Simulation summary

Crystal; Symmetry; Case; Method; Remark; Result
oxygen vacancy, low-density amorphous InGaZnO4, 5.53 g/cc; -; independent structural model 1 with 168 atoms; HISS + transition-state theory with r2SCAN prefactors; "a learned potential made the glass; not checked against measurements"; "log10 of the defect diffusivity in cm²/s, charge +2, 100 °C -22.8; log10 of the defect diffusivity in cm²/s, charge +2, 200 °C -18.3; log10 of the defect diffusivity in cm²/s, charge +2, 300 °C -15.4; log10 of the defect diffusivity in cm²/s, charge +2, 400 °C -13.4"
amorphous Ga2O3; -; "O atom (bonded to 3 Ga; 2.46 Å from the defect) at interstitial H (charge +1; as a hydroxyl; nearest metals Ga at 2.3 Å, Ga at 2.4 Å, Ga at 2.4 Å, Ga at 2.8 Å and Ga at 3.0 Å)"; r²SCAN; "not checked against measurements; a learned potential made the glass; without the cell's charged background, about 0.2 eV higher per unit of positive charge; with the core hole its sign may differ"; "O 1s binding energy shift without final-state effects, relative to the O average in the defect-free film -0.46 eV; O 1s binding energy shift without final-state effects, relative to the same atom in the absence of the defect 0.12 eV"
N on the O sublattice at the 180° domain boundary on (010) in polar orthorhombic HfO2 (Pca2_1, No. 29); -; with the tetragonal pattern reversed and the polar layers in register, which is locally Pbca, charge -1, defect at (0.25, 0.25, 0.25) of the non-polar parent's cell, 4-fold O site, one defect per 53 Å² of wall, wall moving with oxygen staying in its cation tetrahedron; LDA on r2SCAN+rVV10 geometries; not checked against measurements; clean-wall barrier for an equal wall area 1.975 eV
an isolated pair of neutral Hf and Pt atoms; -; lowest electronic state found, head-on collision, by centre-of-mass energy; scalar-relativistic LDA; "not checked against measurements; lacks spin-orbit coupling, which matters here"; "distance of closest approach r0 at E = 1 eV 1.700 Å; distance of closest approach r0 at E = 3 eV 1.664 Å; distance of closest approach r0 at E = 10 eV 1.570 Å; distance of closest approach r0 at E = 30 eV 1.420 Å; distance of closest approach r0 at E = 100 eV 1.201 Å"
sixth transition state in the aqueous cleavage of the Si-N bond of Si(NH2)2-NH in the ring Si(NH2)2NH(SiH2NH) (a cluster model of silicon nitride) by water (helped by H3PO4); -; "3 further explicit waters, etchant at 1 mol/L, associative path; at this point: Si-N breaks"; ωB97M-V/SMD//B3LYP-D4; -; "Wiberg bond index of the Si–N bond to the leaving group 0.19; partial charge on the central Si from IAO population analysis 1.80 e; intrinsic atomic orbital (IAO) charge of the departing nitrogen -1.00 e"
bare Mo(110); -; "reaction Ru(tmm)(CO)3 → Ru(tmm)(CO)3* (between the inhibitors; Ru(tmm)(CO)3 = tricarbonyl(trimethylenemethane)ruthenium) at a full inhibitor layer of (dimethylamino)trimethylsilane (bound by SiMe3(NMe2) → SiC5H14N* + ½ H2; 2.0 per nm²), 1.54 nm² cell, gas at 10 Pa"; transition-state theory on optB88-vdW//r2SCAN+rVV10; "not checked against measurements; from a constrained structure, not a true saddle; its electronic state is in doubt; the inhibitors move aside, over an unknown barrier; the top may be a constrained point on the way into the layer; with estimated vibrations"; "log₁₀ of the net reaction rate per surface site (s⁻¹) at 150 °C, side reactions ignored -4.1; log₁₀ of the net reaction rate per surface site (s⁻¹) at 250 °C, side reactions ignored -3.7; log₁₀ of the net reaction rate per surface site (s⁻¹) at 350 °C, side reactions ignored -3.4"
polar orthorhombic (Pca21) HfO2 with Ce on 6.25% of the cation sites; -; biaxially strained (-2%) (111) film, single Hf30Ce2O64 SQS, coherent polarization reversal by exchange of the polar and nonpolar spacer layers; r2SCAN+rVV10; "this method missed its lab check; real films switch at far lower fields"; "forward intrinsic coercive field (maximum-slope estimate from the switching path) 12.7 MV/cm; Ec (intrinsic, max. path slope, backward) 12.8 MV/cm"
a-Al2O3 with an OH site density of 7.2 sites/nm²; -; "reaction O-H* + MoOCl4 → O-MoOCl3* + HCl at a full inhibitor layer of butylphosphonic acid (bound by BuPO3H2 + OH* → PC4H10O3* + H2O; 5.4 per nm²), supercell area 1.11 nm², p_gas = 10 Pa"; transition-state theory on r2SCAN+rVV10; "not checked against measurements; from a constrained structure, not a true saddle; one patch of a glass that a learned potential made; the final products' energy is unknown; the reference layer relaxed to a lower form; the slab has a lower form; with estimated vibrations"; "log₁₀ of the net reaction rate per surface site (s⁻¹) at 250 °C, side reactions ignored -82.3; log₁₀ of the net reaction rate per surface site (s⁻¹) at 400 °C, side reactions ignored -64.1; log₁₀ of the net reaction rate per surface site (s⁻¹) at 550 °C, side reactions ignored -52.4"
low-cristobalite SiO2 (101) facet terminated by single silanols at 4.9/nm²; -; "surface O atom (bonded to H and Si, and to Hf of the adsorbate; level with the adsorbate-free surface's top heavy atom) beside the adsorbed product of the step O-HfBr3* + NH3 → O-HfBr2(NH2)* + HBr (earlier: HfBr4 binds at O-H and loses Br as HBr), 0.61 nm⁻² coverage"; r2SCAN on r2SCAN+rVV10 geometries; the product may have lower forms; "ground-state QTAIM charge of O -1.46 e; O Bader charge (core-hole state, incl. hole charge) -1.05 e"
scandium-doped ZrO2, antipolar orthorhombic phase (Pbca), 6.25% of cation sites doped, 1.56% of oxygen sites vacant as compensation; -; on a (001) polar-phase template at +1% epitaxial strain, in its own energetically favored orientation, one Zr30Sc2O63 quasirandom configuration; PBEsol; not checked against measurements; film energy relative to the polar orthorhombic phase (Pca2_1) film -11.6 meV per formula unit
process BaCl(g) + e⁻ → Ba(g) + Cl⁺(g) + 2e⁻; -; -; ωB97M-V//ωB97X-D3(BJ); not checked against measurements; 0 K thermochemical limit for the reaction 17.53 eV
cubic Ir; Fm-3m; 90° (edge) 1/2⟨110⟩ dislocation, b = 1/2⟨110⟩, line direction ⟨112⟩, slip plane (111), periodic dislocation dipole, core separation 24 Å; PBEsol; not checked against measurements; "total dislocation energy per unit length, core plus elastic 2.194 eV/Å; prelogarithmic energy factor 1.166 eV/Å; ΔV/L of the dislocation 3.6 Å³/Å"
unsupported 6-cation-layer Hf0.5Zr0.5O2 (101) slab cleaved from the tetragonal P42/nmc phase; -; indexed on a 3.6 × 3.6 × 5.2 Å cell, Hf and Zr in alternate planes, bare, doped with 2 Gd for Hf and 1 O vacancy per 45 Å² cell, dopants in the second cation layer; LDA on r2SCAN+rVV10 geometries; "the same calculation in r2SCAN+rVV10 missed its lab check; the doped film is only metastable with the dopants in the middle"; dopant segregation energy ΔE_seg from the slab centre (negative when favoured) -0.493 eV per Gd
cubic AlCo; Pm-3m; freestanding 0.41-nm-thick (111)-oriented thin film, conduction along [10-1] at 300 K, 5 layers of atoms, each face ending in aluminum; PBEsol; not checked against measurements; "ballistic conductance per unit width at E − EF = -0.2 eV 4.92 G₀/nm; ballistic conductance per unit width at E − EF = -0.1 eV 5.41 G₀/nm; ballistic conductance per unit width at E − EF = +0.1 eV 3.21 G₀/nm; ballistic conductance per unit width at E − EF = +0.2 eV 3.69 G₀/nm"
Σ3 (111) symmetric tilt grain boundary about the [1-10] axis in CsCl-type RuAl, with Mn substituting for Ru; -; solute concentration per unit boundary area: 1.62 nm⁻²; LDA; -; Mn dopant magnetic moment 2.10 μ_B
atomic F adsorbed on Al-terminated θ-CuAl2(001); -; -; optB88-vdW//rev-vdW-DF2; the same calculation in rev-vdW-DF2 missed its lab check on binding energies; "harmonic-oscillator adsorption free energy at 10 Pa, 200 °C -4.68 eV; harmonic-oscillator adsorption free energy at 10 Pa, 300 °C -4.48 eV; harmonic-oscillator adsorption free energy at 10 Pa, 400 °C -4.28 eV"